Simulation summary

[HSEsol] α-boron suboxide: theoretical energy gap = 2.8 eV
[vdW-DF-cx] alpha-beryllium hydride in Ibam: theoretical energy gap = 5.2 eV
[DFT (LDA)] BaV6O11 in P63/mmc: theoretical energy gap = 0.0 eV
[G0W0@r2SCAN, plus r2SCAN's shift by spin-orbit coupling] beta-SrCN2 in R-3m, on the r2SCAN structure: theoretical energy gap = 5.5 eV
[vdW-DF3-opt2] CrF2 (chromium(II) fluoride) in P21/c: theoretical energy gap = 0.9 eV
[rVV10] Ca4LaO(BO3)3 (lanthanum calcium oxyborate) in Cm: theoretical energy gap = 4.1 eV
[hybrid DFT (HSE06)] Ba3Tb2P4S16 in Pbcn, geometry optimized with r2SCAN (remark: 4f levels left out): theoretical energy gap = 3.4 eV
[r2SCAN-L] Cs2Hg3S4 in Ibam: theoretical energy gap = 2.0 eV [experimental value: band gap 2.81 eV (direct)]